First-principles data

At the DFT (PBEsol) level, a neutral H interstitial in Ba2Ti5O9 in P4/mmm (32-atom cell, from the pure elements) shows a formation energy of -0.9 eV.
At the mBEEF level, a neutral fluorine interstitial in ScMoO4F in No. 12 (28-atom simulation cell, with respect to the elemental phases) (remark: doubtful: it includes the strain energy of another functional's geometry) shows a formation energy of 0.2 eV.
At the DFT (PBEsol) level, a neutral missing tin atom (9-fold site) in Y-Ni-Sn compound Y3NiSn5 in No. 157 (27-atom simulation cell, with respect to the elemental phases) shows a formation energy of 0.8 eV.
At the r2SCAN meta-GGA level, a neutral Zn vacancy (site 2 of 2) in Mg2CdZnS4 in P3m1 (48-atom cell, from the pure elements) (remark: doubtful: it includes the strain energy of another functional's geometry) shows a formation energy of 4.7 eV.
According to r2SCAN meta-GGA, neutral antisite platinum on the iridium sublattice (5-fold site) in Zr2Ir3PtSi4 (zirconium iridium platinum silicide) in No. 115 (30-atom simulation cell, with respect to the elemental phases) has a formation energy of -0.1 eV.
At the r2SCAN meta-GGA level, a neutral Nb-on-Al antisite in Nb2V3Al in R-3m (24-atom cell, from the pure elements) shows a formation energy of 1.2 eV.
At the SevenNet-l3i5 (machine-learned potential) level, a neutral interstitial hydrogen atom in Sn3Ge5 (tin germanide) in No. 115 (Sn-rich limit, 32-atom supercell) shows a formation energy of 0.8 eV.
At the HSE06 hybrid DFT level, a neutral interstitial oxygen atom in Pt3Pd3GeSi2 in No. 143 (27-atom simulation cell, with respect to the elemental phases) (remark: doubtful: it includes the strain energy of another functional's geometry) shows a formation energy of 0.7 eV.
At the HSE06 hybrid DFT level, a neutral O vacancy (site 5 of 8) in CdZn7O8 in P3m1 (64-atom cell, from the pure elements) (remark: doubtful: it includes the strain energy of another functional's geometry) shows a formation energy of 4.1 eV.
According to DFT (PBEsol), a neutral missing oxygen atom (site 1 of 2) in BaMoO3 (barium molybdenum oxide) in No. 194 (40-atom simulation cell, with respect to the elemental phases) has a formation energy of 5.7 eV.
At the MS-B86bl level, a neutral Ag-on-Pt antisite in Mo9Pt2Ag in P2/m (24-atom cell, from the pure elements) (remark: doubtful: it includes the strain energy of another functional's geometry) shows a formation energy of 2.1 eV.
At the SOGGA11 level, a neutral missing boron atom (9-fold site) in TaRuB (tantalum ruthenium boride) in No. 51 (36-atom simulation cell, with respect to the elemental phases) (remark: doubtful: it includes the strain energy of another functional's geometry) shows a formation energy of 1.0 eV.